Simulation summary

Calculations on a Zn atom (bonded to 3 O; to 4 O without the defect; 2.33 Å from the defect) at an O vacancy (charge +2; the missing O was bonded to 2 Ga and 1 Zn; nearest metals Ga at 1.9 Å, Zn at 2.3 Å, Ga at 2.6 Å, Zn at 3.2 Å and Zn at 3.2 Å) in In-Ga-Zn oxide (amorphous, 1:2:1 metal atomic ratio) with DFT-r2SCAN (remark: such values missed their lab check; a learned potential made the glass) yield a ⁶⁷Zn quadrupole coupling constant (C_Q) of 51.8 MHz and an EFG asymmetry parameter η of 0.36.
With ωB97X-D3(BJ), we obtain for the exchange reaction RuCl4(g) + AlI3(g) → RuCl3I(g) + AlClI2(g) (remark: a ground state's spin is unsure) a singlet TS entropy with respect to the isolated reactants (step 2 of 2, 298 K, 1 bar) of -171.7 J/(mol K) and a change in zero-point energy from the free reactants to the transition state of step 2 of 2 on the singlet surface of 2.2 kJ/mol.
Calculations on B_Si associated with H near the interface between SiO2 and Si(001), model 3 (at a depth of 1.8 Å in the Si from interface 1) with DFT-HSE06 (remark: one site in one model; the passivant doesn't stay bonded at the defect; its depth differs with its charge; this method missed its lab check) yield an isotropic 11B hyperfine splitting constant of the atom bearing the most spin density, in the -1 charge state of 45.6 MHz.
Calculations on an osmium dopant on a gallium site (OsGa) in wurtzite GaN (charge +2, spin 1/2, about Cs symmetry, nucleus: Ga with 4 N at 1.93 to 2.03 Å, 3.27 Å from the atom with the most spin, mean of 2 alike) with DD-PBE0 on HSE06 geometries yield a C_Q(⁶⁹Ga) of 24.7 MHz and a Voronoi atomic spin population ρ of 0.007 electrons.
With DFT-r2SCAN, we obtain for an O atom (bonded to 2 Ga and 1 Zn; 2.62 Å from the defect) at interstitial H (charge +1; as a hydroxyl; nearest metals Ga at 2.3 Å, Ga at 2.4 Å, Ga at 2.6 Å, Zn at 2.6 Å and Ga at 3.1 Å) in a-GaZnO (Ga:Zn = 5:1) (remark: such values missed their lab check; a learned potential made the glass) a NQCC C_Q for ¹⁷O of 4.98 MHz and an EFG asymmetry parameter η of 0.61.
With r2SCAN+rVV10//rev-vdW-DF2, we obtain for Rh(hfac)(CO)2 adsorbed on Rh(211) precovered with 11.2 B per nm² (1.78 nm² cell, hfac: hexafluoroacetylacetonate) (remark: the same calculation in rev-vdW-DF2 missed its lab check on clean surfaces; the slab's lower magnetic state isn't used; it binds differently on the clean surface) a ΔE_ads relative to the clean surface (positive = weaker adsorption) of 0.70 eV.
With DFT-r2SCAN, we obtain for the recoil ejection of O from the surface of hydroxylated anatase TiO2(001), with 4.7 terminal OH per nm² (PKA: O with 2 O–Ti bonds to the surface, depth from topmost atom: 1.62 Å, direction: outward normal, cell: 1.28 nm², temperature: 0 K) (remark: not checked against measurements) an energy cost of removing a neutral oxygen atom with all atomic positions fixed of 8.83 eV.
Calculations on Hf0.5Zr0.5O2 (polar orthorhombic Pca2₁) doped with Lu on 6.25% of the cation sublattice and charge-balanced by vacancies on 1.56% of O sites ((111) film with ε_xx = ε_yy = -2% in the film plane, one Hf15Zr15Lu2O63 SQS supercell, homogeneous reversal, former spacer layers carrying the polarization afterwards and former polar layers acting as spacers) with r2SCAN+rVV10 (remark: this method missed its lab check; real films switch at far lower fields) yield a theoretical intrinsic coercivity from the steepest slope of the polarization-reversal path, forward of 8.9 MV/cm and an intrinsic E_c from the steepest slope of the path (backward) of 8.1 MV/cm.